{"compound": "MoTe₂ monolayer contacted by TiTe₂", "method": "r2SCAN+rVV10", "Wad (unrelaxed) [J m-2]": 0.281, "monolayer–substrate separation [Å]": 3.76, "contact work function [eV]": 5.02, "sheet-induced vacuum level shift [eV]": -0.185}
{"compound": "Fd-3m LiGa (111) on P-3m1 Ge₂Sb₂Te₅ (0001)", "method": "r2SCAN+rVV10", "remark": "this method failed a lab check: work of separation", "work of separation (WoS) [J m-2]": 0.546}
{"compound": "Fm-3m TiN (100) on Cmc2₁ BaMgF₄ (010), coincidence cell 2", "method": "r2SCAN+rVV10", "remark": "this method failed a lab check: work of separation", "work of separation (WoS) [J m-2]": 0.465}
{"compound": "Fm-3m CaS (100) deposited on C2/m Al₂O₃ (100)", "method": "r2SCAN+rVV10 with HSE06 band edges", "VBO (film − the substrate) [eV]": 2.76, "CBO (film − the substrate) [eV]": -0.481}
{"compound": "Fm-3m Cu (100) on Cmcm InPO₄ (010)", "method": "r2SCAN+rVV10", "shortest interatomic distance across the interface [Å]": 1.98, "interface dipole potential step ΔV [eV]": -2.42}
{"compound": "P-4m2 Si₃Ge (112) [diamond structure (110)] on Fm-3m CdF₂ (110)", "method": "r2SCAN+rVV10", "work of separation (WoS) [J m-2]": 1.97, "shortest interatomic distance across the interface [Å]": 1.67, "interface dipole potential step ΔV [eV]": 1.36}
{"compound": "Fm-3m HfO₂ (111) on P-3m1 HfS₂ (0001)", "method": "r2SCAN+rVV10", "work of separation (WoS) [J m-2]": 0.447, "shortest interatomic distance across the interface [Å]": 3.24, "interface dipole potential step ΔV [eV]": 0.710}
{"compound": "Ge/Zn0.4375Cd0.1875Mg0.375S on Ge(110)", "method": "HSE06+SOC", "VBO (first layer − the second layer) [eV]": 2.53, "calculated band gap of the first layer [eV]": 0.716, "calculated band gap of the second layer [eV]": 3.22}